DFT results

a-InGaZnO₄ at a low density of 5.53 g/cm³, O atom (bonded to 1 In and 2 Zn at 1.84 to 2.11 Å), melt-quench model no. 3, without defects by HSE06 on r²SCAN geometries (remark: such values missed their lab check; a learned potential made the glass) → NQCC C_Q for ¹⁷O 4.44 MHz
sinoite (disilicon dinitride oxide), Sc on the Si site (Sc_Si) by DD-RSH-CAM → nearest-neighbour Sc–O distance, charge state +1 1.83 angstrom, Sc off-site displacement, q = +1 0.40 angstrom, nearest-neighbour Sc–O distance, charge state 0 1.86 angstrom, Sc off-site displacement, q = 0 0.42 angstrom, nearest-neighbour Sc–O distance, charge state -1 1.88 angstrom, Sc off-site displacement, q = -1 0.22 angstrom
the gas-phase dissociation MnO2Cl → MnOCl + O by r²SCAN-D4//ωB97X-D3(BJ) (remark: not checked against measurements; a ground state's spin is unsure) → BDE(0 K) 4.69 eV
hexagonal boron nitride, H-H pair (Hᵢ–Hᵢ), at the measured lattice, charge 0, nearly C2h symmetry, local vibrational mode: the only one, mainly a stretch of H-H by r2SCAN meta-GGA → change in harmonic vibrational wavenumber upon substituting deuterium for both hydrogen atoms in the defect -1303.5 cm⁻¹, harmonic isotopic frequency ratio ω_H/ω_D (D substituted at both H sites of the defect) 1.414
Cu_3 on Si(100)-(2×1) fully terminated by Cl at one Cl per dimer atom, unreacted with the surface by rev-vdW-DF2 (remark: the same calculation in r2SCAN+rVV10 missed its lab check; an atom lies within the surface; rests on an intact structure that is metastable against reacting with the surface; the flat form isn't level) → energy of the heaped or upright form less the flat-lying form 0.24 eV
the transition state of the gas-phase reaction MoOF4 + cyclo[OSiH2OSiH2OSiH2OSiH2] → MoO(OSiH2OSiH2OSiH2OSiH2F)F3, singlet path; second reactant: a molecular model of a siloxane ring of four Si; surface modeled: silica by ωB97X-V → r_Mo–F (breaking bond) 2.18 angstrom, Mo-F Mayer bond order (breaking bond) 0.29, r_Si–O (breaking bond) 1.93 angstrom, Si-O Mayer bond order (breaking bond) 0.52, r_Mo–O (forming bond) 2.01 angstrom, Mayer bond order (MBO) of the Mo–O bond being formed 0.55
amorphous In-Ga-Zn oxide (In:Ga:Zn = 2:1:3), Zn atom (neighbours O at 1.93, 2.09 and 2.12 Å; H at 1.62 Å; nearest metal Zn at 2.94 Å; 1.62 Å from the defect) at an O vacancy holding two H (charge 0; as two H on metals; the missing O was bonded to 1 In, 1 Ga and 2 Zn; nearest metals Ga at 1.9 Å, Zn at 2.1 Å, Zn at 2.1 Å, In at 2.4 Å and Zn at 3.3 Å) by r²SCAN ΔSCF (remark: not checked against measurements; a learned potential made the glass) → Zn 2p core-level shift (CLS) from the mean Zn binding energy in the pristine film 0.66 eV
amorphous SiO2 with 4.1 OH per nm², etch step (*O)3Si(OH) + H2O(g) + H2O(g) → (*O)2Si(OH)2 + *OH + H2O(g) (H2O breaking the Si-O back bond, with a second H2O as the proton's relay), at the Si that starts bonded to O at 1.60, O at 1.63, O at 1.64 and O at 1.64 Å, whose 1.64 Å bond breaks, 1.45 nm² cell by transition-state theory on HSE06-D3(BJ)//r²SCAN+rVV10 with a ωB97M-V cluster correction (remark: r2SCAN+rVV10 missed its lab check on barriers; a higher saddle may lie on the way; one patch of a glass that a learned potential made; one site of one small amorphous model; the surface is metastable, as it has a lower form) → common logarithm of the rate coefficient in s⁻¹ for crossing the barrier from the adsorbed state at 25 °C -14.4, common logarithm of the rate coefficient in s⁻¹ for crossing the barrier from the adsorbed state at 250 °C -3.5, common logarithm of the rate coefficient in s⁻¹ for crossing the barrier from the adsorbed state at 600 °C 2.3
silver in Fm-3m, no. 225, substitutional In-Rh pair (both on Ag sites), 4.13 Å pair in a 108-site cell, parent sites 4.11 Å apart, 4 host atoms common to both first shells by r2SCAN meta-GGA (remark: this method missed its lab check on indium's pairs in Cu and Ag; may not be converged with the k-mesh) → binding energy (positive for attraction) -0.036 eV
amorphous Al₂O₃ with 7.2 OH per 100 Å² of surface, MoO2Cl2 adsorbed on a full inhibitor layer of ethanethiol (bound by EtSH + OH* → C2H5S* + H2O; 4.5 per nm²), 1.11 nm² of surface per supercell by HSE06-D3(BJ)//r²SCAN+rVV10 (remark: not checked against measurements; one patch of a glass that a learned potential made; the slab has a lower form) → adsorption energy for molecular (undissociated) adsorption, negative if favourable -1.14 eV
Zn on Hf's site near the interface of amorphous HfO2 on amorphous InGaZn4O7, 4.7 Å into the amorphous HfO2 from interface 1, at a site bonded to 7 O by HSE06 hybrid DFT (remark: one site in one model) → total spin magnetisation in charge state 0 0.00 Bohr magnetons, shortest interatomic distance from the Zn atom to a bonded neighbour, O, charge state 0 1.977 angstrom, IAO charge of the Zn atom, charge state 0 1.50 e
gas-phase reaction GaMe(OMe)2 → Ga(OMe)2 + Me by ωB97M-V//PBE0-D3(BJ) (remark: not checked against measurements) → bond dissociation enthalpy, ΔH_298 321.4 kJ/mol, reaction Gibbs energy, Δ_rG, at T = 298 K and p = 1 bar 275 kJ/mol, reaction Gibbs energy, Δ_rG, at T = 500 K and p = 1 bar 243 kJ/mol, reaction Gibbs energy, Δ_rG, at T = 700 K and p = 1 bar 211 kJ/mol
Ti-substituted Pca2₁ ZrO₂, 18.8% of cation sites, stress-free, one Zr₂₆Ti₆O₆₄ SQS, monodomain, 1 = long axis, 3 = polarization direction with fluorite as the nonpolar reference by DFT-LDA (remark: not checked against measurements) → e31 -2.69 C/m², e32 -2.47 C/m², e15 -0.62 C/m², e24 0.89 C/m²
AuCu₃ in Pm-3m, no. 221, 1/2[1-10](111) slip, slip between atomic layers 2.09 Å apart, 3% compression along the plane normal, energies as enthalpies at fixed normal stress by PBEsol on r²SCAN geometries (remark: not checked against measurements) → unstable SFE with both in-plane and out-of-plane relaxation 382 mJ/m²
C₂H₂(ads) → CHC(ads) + H(ads) on the Ru(10-11) surface by rev-vdW-DF2 → C-H bond length in the transition state (breaking bond) 1.49 angstrom, magnitude of the TS imaginary frequency with the slab atoms held fixed 817 cm⁻¹, transition-state net Bader charge of the adsorbate -0.66 e, ΔE_ZPE‡ for the forward reaction -0.14 eV
BaNb₇O₉ in P4/mmm, no. 123, r²SCAN geometry by r²SCAN + Boltzmann transport with a constant mean free path (remark: this method missed its lab check; the bands' parts of the mean Hall coefficient nearly cancel, so unequal scattering could change even its sign; so anisotropic that a polycrystal's value can lie far from the mean) → ordinary Hall coefficient for B ∥ a and ω_cτ ≪ 1 at 295 K (R_H < 0 for electrons) 5.37 ×10⁻¹⁰ m³/C, low-field ordinary R_H (295 K, H ∥ c) -6.10 ×10⁻¹⁰ m³/C, direction-averaged ordinary low-field Hall coefficient R_H at 295 K (negative for electrons) 1.55 ×10⁻¹⁰ m³/C
MoO₂Cl₂ + SiHCl₃ → MoO₂(SiCl₃)Cl + HCl (silylation, gas phase) by transition-state theory with Eckart tunneling on ωB97M-V//ωB97X-D3(BJ) (remark: not checked against measurements) → base-10 logarithm of the high-pressure-limit probability of reaction per collision at 100 °C -30.2, base-10 logarithm of the high-pressure-limit probability of reaction per collision at 200 °C -24.9, base-10 logarithm of the high-pressure-limit probability of reaction per collision at 300 °C -21.4, base-10 logarithm of the high-pressure-limit probability of reaction per collision at 400 °C -18.9
gaseous Ta(vinyl)Cl4, name: tetrachloro(vinyl)tantalum by ωB97M-V//ωB97X-D3(BJ) → C 2p weight in the hole orbital created by vertical ionization 77 %, Cl 3p weight in the hole orbital created by vertical ionization 16 %, hole-orbital RMS radius (vertical ionisation) 1.8 angstrom
CF₂ adsorbed on NH₂/NH₃-terminated GaN(0001), 3 NH₂ and 1 NH₃ per 4 top Ga atoms, coverage 0.95 per nm², reacted: CHF2 (with H from the surface, on N) by RPBE-D3//r²SCAN+rVV10 (remark: not checked against measurements; the slab has an unscreened polarization field; other products may be lower) → reactive chemisorption energy, gas-phase reference (negative = exothermic) -2.40 eV
copper (111) surface with adsorbed HCOO, slab area 0.9 × 10⁻¹⁴ cm² per cell by RPBE//rev-vdW-DF2 → Ē_f per adsorbate (θ = 7.8 nm⁻², zero of energy: H₂O(g), CH₄(g), H₂(g)) 2.58 eV, Ē_f per adsorbate (θ = 8.9 nm⁻², zero of energy: H₂O(g), CH₄(g), H₂(g)) 2.85 eV, Ē_f per adsorbate (θ = 10.0 nm⁻², zero of energy: H₂O(g), CH₄(g), H₂(g)) 3.10 eV
Σ3 [1-10] tilt ATGB in fcc Rh with (7 7 -11) and (-5 -5 13) terminating planes by r2SCAN meta-GGA (remark: not checked against measurements) → W_sep (work of separation) 4.08 J m-2
the gas-phase ion-pair formation e⁻ + AlMe2(SiH3) → AlMe2⁺ + SiH3⁻ + e⁻ by PBE0-D3(BJ)//ωB97X-D3(BJ) (remark: not checked against measurements) → thermodynamic threshold energy at 0 K 7.80 eV
an O vacancy near the interface of Al2O3 on GaN(0001), 1.1 Å into the amorphous Al2O3 from interface 2, the N face, (000-1), of GaN against Al2O3, total charge +1, reaction: H in the O vacancy → the vacancy + H on a nearby anion by r2SCAN meta-GGA (remark: one path at one site in one model; only H's modes are counted; not checked against measurements) → zero-point energy of the transition state minus that of the reactant state, with hydrogen -0.080 eV, ΔE_ZPE‡ (forward, D) -0.057 eV, ΔZPE of the reverse barrier with hydrogen -0.173 eV, zero-point contribution to the barrier of the back reaction with deuterium -0.123 eV, zero-point energy correction to the reaction energy, with hydrogen 0.093 eV, ΔZPE of reaction for D 0.066 eV
ordered In₀.₇₅Al₀.₂₅As in P-43m, no. 215, P on the In site (P_In), ordered structure, atoms exchanged with the bulk elements by rev-vdW-DF2 with HSE06 band edges (remark: not checked against measurements) → E_form (E_F at midgap) 1.64 eV, ground-state defect charge for E_F − E_V = E_g/2 2 e
bare Mo(110) surface, 1,3-dimethylimidazol-2-ylidene adsorbed, 1.12 nm² of surface per supercell by r²SCAN+rVV10 → μ_cell(after adsorption) − μ_cell(before adsorption), positive for the positive end outward 0.74 e Å, work function change ΔΦ on adsorption -1.23 eV, ΔZPE for adsorption -0.03 eV, ΔS_ads (harmonic, 250 °C, 1 bar) -211 J/(mol K)
homogeneous gas reaction in which Nb(CH₃)₃Cl₂ and SiH₂Cl₂ swap ligands to yield Nb(CH₃)₂Cl₃ and SiH₂ClCH₃ by transition-state theory with Eckart tunneling on r²SCAN-D4//ωB97X-D3(BJ) (remark: not checked against measurements) → log₁₀[k_∞(100 °C)/(cm³ molec⁻¹ s⁻¹)] -36.3, log₁₀[k_∞(200 °C)/(cm³ molec⁻¹ s⁻¹)] -31.9, log₁₀[k_∞(300 °C)/(cm³ molec⁻¹ s⁻¹)] -28.9, log₁₀[k_∞(400 °C)/(cm³ molec⁻¹ s⁻¹)] -26.9
amorphous In-Zn oxide (In:Zn = 1:3), O atom (bonded to 1 In and 3 Zn; 2.59 Å from the defect) at an O vacancy holding one H (charge -1; as H on metal; the missing O was bonded to 1 In and 3 Zn; nearest metals Zn at 1.5 Å, Zn at 1.7 Å, Zn at 1.8 Å, Zn at 2.6 Å and Zn at 2.9 Å) by r2SCAN meta-GGA (remark: not checked against measurements; a learned potential made the glass; metals trap two of the electrons, and in HSE06 such forms are almost never as stable as charge +1; without the cell's charged background, about 0.2 eV higher per unit of positive charge; with the core hole its sign may differ) → initial-state O 1s core-level shift (CLS) from the mean O binding energy in the defect-free film -0.14 eV, initial-state chemical shift of the O 1s XPS binding energy from the same atom's defect-free value -0.21 eV
silicon carbide in P6₃mc, no. 186, B_Si at the (0001) double Shockley stacking fault (2SSF) of type (6,2), 4H host, Zhdanov sequence running toward the Si-terminated surface, -1 charge state, energy zero at its bulk hexagonal site on the polar SF's lower-energy side by PBEsol on rescaled r²SCAN geometries (VASP) (remark: not checked against measurements; uncertain by about 0.01 eV from the potential step across the fault) → segregation energy E_seg (negative if favorable) in locally cubic stacking, 0.9 Å from the fault center on the anion-face side 0.182 eV, E_site at d = 1.6 Å from the fault center (cation-face side, cubic layer) 0.120 eV, E_site at d = 4.1 Å from the fault center (cation-face side, cubic layer) 0.057 eV
MoOI₂(ads) → MoOI(ads) + I(ads) on hexagonal MoSi₂(10-11) (Si termination) by r²SCAN+rVV10//rev-vdW-DF2 (remark: the same calculation in rev-vdW-DF2 missed its lab check; the barrier may be too low, as DFT didn't follow the whole path) → forward barrier E_a,fwd, referenced to the adsorbed reactant 0.62 eV
nonpolar orthorhombic Pbcn polymorph of Hf₀.₅Zr₀.₅O₂ at an Lu cation fraction of 6.25% and a compensating O-vacancy site fraction of 1.56%, cell and ions relaxed to zero stress, single Hf₁₅Zr₁₅Lu₂O₆₃ SQS cell by r²SCAN+rVV10 → mean Bader net atomic charge on lutetium 2.21 e, mean Bader net atomic charge on hafnium 2.73 e, mean Bader net atomic charge on zirconium 2.69 e, mean Bader net atomic charge on oxygen -1.36 e
bare CoSi2(111), ending in a Si-Co-Si trilayer, C atom (in CO; bonded to O, and to Co of the surface) of reacted COS (split into CO (on Co) and S (on Co and Si)), coverage 0.91 per nm² by r²SCAN ΔSCF on r²SCAN+rVV10 geometries (remark: its lab check passed, but had no case like this; other products may be lower) → C 1s binding energy (referenced to the Fermi level, calibrated to one measured line) 286.01 eV
gas-phase reaction Sn(OMe)2 → Sn(OMe) + OMe by a collision-limit estimate on ωB97M-V//PBE0-D3(BJ) (remark: not checked against measurements) → upper limit of log10 k∞ (k∞ in s⁻¹) at 200 °C -18.7, upper limit of log10 k∞ (k∞ in s⁻¹) at 300 °C -12.2, upper limit of log10 k∞ (k∞ in s⁻¹) at 400 °C -7.7